DFT results

## triclinic CaSi2O5, vanadium substitutional on Si (site 5 of 5), 1 of 8 replaced
DFT-PBEsol results
total spin magnetic moment of the cell: 1 μB
highest spin moment of any atom: 0.732 μB

## D019 Ni3In, Sb substitutional on In (SbIn), 1 of 6 replaced
OFR2 results
remark: doubtful
total spin magnetic moment of the cell: 1.667 μB

## CdI2-type hafnium disulfide, Li substitutional on Hf (LiHf), 1 of 9 replaced
r2SCAN+rVV10 results
remark: doubtful: the moment doesn't fit the electron count, so bands are partly filled on this k-mesh
total spin magnetic moment of the cell: 1.849 μB
highest spin moment of any atom: 0.197 μB

## TiSn2S2Se4 (#164), Sc substitutional on Ti (ScTi), 1 of 4 replaced
r2SCAN+D3(BJ) results
remark: doubtful: the moment doesn't fit the electron count, so bands are partly filled on this k-mesh
total spin magnetic moment of the cell: 0.556 μB
highest spin moment of any atom: 0.056 μB

## scandium(III) sulfide (#70), Pt substitutional on Sc (PtSc) (site 1 of 2), 1 of 16 replaced
r2SCAN+D3(BJ) results
total spin magnetic moment of the cell: 1 μB
highest spin moment of any atom: 0.425 μB

## double perovskite Ba2CdTeO6, neutral Ba vacancy (VBa), supercell size: 30 atoms
r2SCAN+D3(BJ) results
total spin magnetic moment of the cell: 2 μB
highest spin moment of any atom: 0.199 μB

## ZnBi2F12, neutral F vacancy (site 1 of 6) in a sheet, 30-atom cell
DFT-r2SCAN results
remark: doubtful
total spin magnetic moment of the cell: 1 μB

## sillimanite (Al2SiO5) (Pnma), Pt substituting for Al (6-fold site), 1 in 8
DFT-PBEsol results
total spin magnetic moment of the cell: 1 μB
highest spin moment of any atom: 0.560 μB

## dicesium hexachloroplutonate (#164), S substitutional on Cl (SCl), 1 of 18 replaced
PBEsol+U results
remark: doubtful
total spin magnetic moment of the cell: 11 μB
highest spin moment of any atom: 4.006 μB

## Zr3SiO8 (I-42m), neutral Zr vacancy (4-fold site), 24-atom cell
DFT-r2SCAN results
total spin magnetic moment of the cell: 4 μB
highest spin moment of any atom: 0.775 μB

## tantalum pentoxide (#59), Pt substitutional on Ta (PtTa), dopant: Pt, 25%
HLE17 results
remark: doubtful: the moment doesn't fit the electron count, so bands are partly filled on this k-mesh
total spin magnetic moment of the cell: 1.286 μB
highest spin moment of any atom: 0.630 μB

## zinc-blende Si0.5Ge0.5, Na substitutional on Si (NaSi), 1 of 27 replaced
DFT-HSE06 results
remark: doubtful
total spin magnetic moment of the cell: 1 μB

## MgAuF5 (#2), Ag substitutional on Mg (AgMg), 1 of 4 replaced
DFT-r2SCAN results
total spin magnetic moment of the cell: 1 μB
highest spin moment of any atom: 0.601 μB

## CsHg2InSe4 (#23), As substitutional on Se (AsSe), 1 of 16 replaced
r2SCAN+D4 results
total spin magnetic moment of the cell: 1 μB
highest spin moment of any atom: 0.475 μB

## Ge7Si (Pm), neutral Si vacancy, 32-atom cell
r2SCAN+rVV10 results
remark: doubtful: the moment doesn't fit the electron count, so bands are partly filled on this k-mesh
total spin magnetic moment of the cell: 0.518 μB
highest spin moment of any atom: 0.122 μB

## Ba2ZrSnO6 (#139), H substitutional on O (HO), 1 of 18 replaced
r2SCAN+D3(BJ) results
total spin magnetic moment of the cell: 1 μB
highest spin moment of any atom: 0.167 μB

## Hg3Zn5S7Se (#156), neutral Hg vacancy (VHg) (site 3 of 3), supercell size: 48 atoms
optPBE-vdW results
remark: doubtful: the moment doesn't fit the electron count, so bands are partly filled on this k-mesh
total spin magnetic moment of the cell: 0.568 μB
highest spin moment of any atom: 0.071 μB

## Sr2CoTaO6 (#225), K substitutional on Sr (KSr), 1 of 8 replaced
DFT-r2SCAN results
remark: doubtful: the cells may be in different spin or electronic states, so their differences needn't come from the stated change
total spin magnetic moment of the cell: 17 μB
highest spin moment of any atom: 3.140 μB

## Ga6AlP5As2 (#8), neutral As vacancy (VAs) (site 1 of 2), supercell size: 42 atoms
r2SCAN+D3(BJ)-ATM results
total spin magnetic moment of the cell: 1 μB
highest spin moment of any atom: 0.187 μB

## W2S2SeTe (#156), I substitutional on Te (ITe) (site 2 of 2), 1 of 6 replaced
r2SCAN+rVV10 results
remark: doubtful
total spin magnetic moment of the cell: 0.000 μB
highest spin moment of any atom: 0.022 μB

## ordered Rb0.8K0.2F (#71), neutral F self-interstitial (F(i)), supercell size: 30 atoms
DFT (LDA) results
total spin magnetic moment of the cell: 1 μB
highest spin moment of any atom: 0.470 μB

## Ba2ZnO3 (#15), Co substitutional on Zn (CoZn), 1 of 4 replaced
TM results
total spin magnetic moment of the cell: 3 μB
highest spin moment of any atom: 2.437 μB

## triclinic CaGe2O5, Na substitutional on Ge (NaGe) (site 1 of 3), 1 of 8 replaced
mBEEF results
total spin magnetic moment of the cell: 3 μB
highest spin moment of any atom: 0.728 μB

## AgFeZr2F11 (#12), Sc substitutional on Zr (ScZr), 1 of 4 replaced
r2SCAN+rVV10 results
total spin magnetic moment of the cell: 9 μB
highest spin moment of any atom: 3.950 μB

## ZrSnPt2S8 (#164), neutral Sn on the S site (SnS) (site 2 of 4), supercell size: 36 atoms
N12-SX results
total spin magnetic moment of the cell: 0.000 μB
highest spin moment of any atom: 0.000 μB

## Zr3Mn8Ga (P3m1), neutral Zr vacancy (next to 1 Ga, 12 Mn and 3 Zr), 36-atom cell
DFT-PBEsol results
remark: doubtful
total spin magnetic moment of the cell: 1.449 μB
highest spin moment of any atom: 0.887 μB

## chalcopyrite zinc germanium arsenide, Ni substitutional on Zn (NiZn), dopant: Ni, 6.25%
DFT-PBEsol results
remark: doubtful: the moment doesn't fit the electron count, so bands are partly filled on this k-mesh
total spin magnetic moment of the cell: 0.713 μB
highest spin moment of any atom: 0.272 μB

## HgZnC4N4S4 (#1), As substitutional on S (AsS), 1 of 8 replaced
DFT-PBEsol results
remark: doubtful: it relaxed to a cell whose proportions differ from the given one's by over 8%
total spin magnetic moment of the cell: 1 μB
highest spin moment of any atom: 0.217 μB

## H6CdI2C2N2O2 (#2), P substitutional on C (PC), 1 of 4 replaced
rev-vdW-DF2 results
total spin magnetic moment of the cell: 1 μB
highest spin moment of any atom: 0.218 μB

## Ge (P43212), Re substituting for Ge (site 1 of 2), 1 in 48
DFT (LDA) results
remark: doubtful: the moment doesn't fit the electron count, so bands are partly filled on this k-mesh
total spin magnetic moment of the cell: 0.745 μB
highest spin moment of any atom: 0.511 μB

## strontium stannate (#74), Fe substitutional on Sn (FeSn), 1 of 6 replaced
WC results
total spin magnetic moment of the cell: 4 μB
highest spin moment of any atom: 3.273 μB

## MgSc2VO6 (P1), neutral V interstitial, 30-atom cell
DFT-PBEsol results
total spin magnetic moment of the cell: 6 μB
highest spin moment of any atom: 1.368 μB